Calculated properties

Within r²SCAN+rVV10, the (105) surface of Hf3GeO8 [I-42m] is found to have a γ_surf of 1.92 J/m2. Within r²SCAN+U, CoFO [P2₁] is found to have a shear modulus G of 70 GPa and a tensile modulus of 185 GPa. Cu₄GaLa [Cmmm] was studied in r²SCAN, where its ΔHf equals -0.27 eV/atom. As measured, VO2 (P21/c) has a band gap of 0.7 eV (300 K). paramontroseite VO2 [Pnma] was studied in r²SCAN+DMFT at 600 K, paramagnetic, where its largest DMFT instantaneous on-site magnetic moment (z component) equals 1.56 Bohr magnetons, its largest long-lived local moment of the paramagnet along a single axis from dynamical mean-field theory equals 0.69 Bohr magnetons and its paramagnetic bandgap Eg calculated with DMFT equals 0.0 eV. Within r²SCAN, SeTi [Pnma] is found to have a ρ of 5.98 g/cm³, an energy relative to the most stable decomposition products of 13 meV per atom, a cohesive energy Ec of 4.87 eV/atom and a DOS(EF) of 0.24 per eV per atom. Within HSE, Ir₂O₆Sr [P3̄1m] is found to have a calculated lowest direct bandgap of 1.37 eV. Within the RPA on a reaction (on r²SCAN's orbitals), L21 MnRh₂Sn is found to have a reaction energy for release of solid Mn (RPA) of 1.21 eV per Mn atom. Experimentally, BaMgSi (P4/nmm) has a density of 3.76 g/cm³ (anti-PbFCl type, from cell volume, X-ray). BaMgSi [P4/nmm] was studied in r²SCAN, where its ρ equals 3.70 g/cm³, its energy relative to the most stable decomposition products equals -98 meV per atom, its cohesive energy Ec equals 3.28 eV/atom and its DOS(EF) equals 0.08 per eV per atom. Within r²SCAN+DMFT at 600 K with a fixed double counting, Fe₅Sn₇ [I4mm] is found to have a magnetic-ion contribution to the states at the poorer edge of the DMFT gap (0 if there is no gap or a wide band sets it) of 0.00 %. The (10-13) surface of Mn3Pt [P63/mmc] was studied in r²SCAN, where its work function equals 4.10 eV. Within RPBE against the same mixture relaxed again, In₂Ni₃Se₂ [R3̄m] (compare: mixture) is found to have a RPBE formation energy with respect to the mixture of competing phases of 35 meV per atom. Within r²SCAN+U, the (021) surface of GdBi3Fe4O12 [Pm] is found to have a γ_surf of 1.00 J/m2. Ca₂Ge₃Pd₄(111) surface [Cmce] was studied in r²SCAN, where its γ_surf equals 1.00 J/m2. Within PBEsol+DMFT at 600 K with a fixed double counting, paramagnetic, SnTc₂Ti₃ [P4/mmm] is found to have a DMFT spectral gap in the paramagnetic state of 0.0 eV, a DFT+DMFT mass enhancement factor of 1.14, a linear specific-heat coefficient γ (DMFT, per f.u.) of 5.0 mJ/(mol K²), a largest DMFT instantaneous on-site magnetic moment (z component) of 1.65 Bohr magnetons and a largest long-lived local moment of the paramagnet along a single axis from dynamical mean-field theory of 0.10 Bohr magnetons. Within spin-polarised G₀W₀@HSE06 (with PBEsol+U's spin-orbit coupling added), O₄TiV₂ [Imma] (start: HSE06) is found to have a HSE06+G0W0 band gap with spin-orbit coupling of 2.01 eV, a splitting between majority- and minority-spin CBMs (HSE06-based G0W0, SOC included) of 0.09 eV and an energy of the lowest unoccupied d state above the CBM (G0W0 on HSE06, with SOC) of 0.00 eV. Within r²SCAN+DMFT at 600 K with a fixed double counting, paramagnetic, GaMn₅ [Cmmm] is found to have a DMFT spectral gap in the paramagnetic state of 0.0 eV, a largest DMFT instantaneous on-site magnetic moment (z component) of 3.43 Bohr magnetons and a largest long-lived local moment of the paramagnet along a single axis from dynamical mean-field theory of 3.10 Bohr magnetons.